Simulation summary

LaPdSi (P6_3/mmc, #194), (11-20) facet, 6.3 Å thick film
functional: r2SCAN+rVV10+SOC
surface energy: 1.55 J/m2

Zr2Pd4ZnAl (P-3m1), (10-10) surface, 11.1 Å film
functional: r²SCAN
surface energy: 2.05 J/m2

Mg2Zn3Al2 (C2/m, #12), (110) facet, 11.1 Å thick film
functional: r²SCAN
surface energy: 0.91 J/m2

MgCo4Ge6 (I-42m, #121), (001) facet, 12.9 Å thick film
functional: SevenNet-l3i5 (machine-learned potential)
surface energy: 0.88 J/m2

Y5AuSe4 (I4/m), (100) surface, 13.6 Å film
functional: r²SCAN
surface energy: 1.02 J/m2

Pb4CdTe5 (C2/m, #12), (100) facet, 15.4 Å thick film
functional: HISS
remark: doubtful: it includes the strain energy of another functional's geometry
surface energy: 0.34 J/m2

CsRbHOCl (Cm, #8), (010) facet, 10.8 Å thick film
functional: r2SCAN+D4
surface energy: 0.42 J/m2

MgCu5 (R32, #155), (10-10) facet, 5.2 Å thick film
functional: BEEF-vdW
remark: doubtful: it includes the strain energy of another functional's geometry
surface energy: 1.31 J/m2

Ta5W4Cu (P4/mmm, #123), (110) facet, 9.1 Å thick film
functional: LDA
remark: doubtful: it includes the strain energy of another functional's geometry
surface energy: 3.28 J/m2

Ru2AlSi (P4/mmm), (110) surface, 6.2 Å film
functional: GGA-PBEsol
surface energy: 2.38 J/m2

L12 TiPd3, (311) facet, 7.0 Å thick film
functional: LDA
remark: doubtful: it includes the strain energy of another functional's geometry
surface energy: 2.49 J/m2

Tl2RuCl2Br4 (C2/m, #12), (001) facet, 11.6 Å thick film
functional: PET-OMat-S (machine-learned potential)
surface energy: 0.04 J/m2

NiTi2O5 (Cmcm, #63), (001) facet, 14.8 Å thick film
functional: GGA-PBEsol
surface energy: 1.31 J/m2

Cu2CdSiS3Se (Cm, #8), (010) facet, 15.5 Å thick film
functional: r²SCAN
surface energy: 0.59 J/m2

CrCo5Ga4 (P4/mmm), (110) surface, 6.0 Å film
functional: GGA-PBEsol
surface energy: 1.92 J/m2

Sr2InSn (P21/m), (100) surface, 6.2 Å film
functional: r2SCAN+SOC
remark: doubtful: it includes the strain energy of another functional's geometry
surface energy: 0.69 J/m2

BaPtTeO6 (P312, #149), (11-20) facet, 10.5 Å thick film
functional: r²SCAN
remark: doubtful: the cells may differ in a second way, such as a distortion that only some of them made, so their differences needn't come from the stated change
surface energy: 1.40 J/m2

Rb2TeAt6 (I4/m), (101) surface, 13.5 Å film
functional: MS1
remark: doubtful: it includes the strain energy of another functional's geometry
surface energy: 0.05 J/m2

CaNbO3 (R3c, #161), (11-20) facet, 11.1 Å thick film
functional: r2SCAN+D3(BJ)-ATM
surface energy: 1.47 J/m2

Cs2SrZn2Se4 (C2/m), (110) surface, 12.2 Å film
functional: GGA-PBEsol
surface energy: 0.35 J/m2

CaCuAs (P-6m2, #187), (11-20) facet, 8.1 Å thick film
functional: GGA-PBEsol
surface energy: 1.11 J/m2

AuCoS2 (P6_3/mmc, #194), (11-20) facet, 6.6 Å thick film
functional: SevenNet-l3i5 (machine-learned potential)
surface energy: 0.48 J/m2

Y6PtZn5 (Cmmm, #65), (010) facet, 14.9 Å thick film
functional: PET-MAD-S 1.6 (machine-learned potential)
surface energy: 1.16 J/m2

MoAl (P4/nmm, #129), (100) facet, 9.6 Å thick film
functional: HSE
remark: doubtful: it includes the strain energy of another functional's geometry
surface energy: 2.77 J/m2